Calculated properties

Lu2NiO4 [Fmmm]
functional: HSE06 hybrid DFT
formation energy per atom: -2.75 eV/atom

Pt5Cu3 [P4/mmm]
functional: DFT-LDA
density of states within about 0.2 eV of the Fermi energy: 1.196 states/eV per atom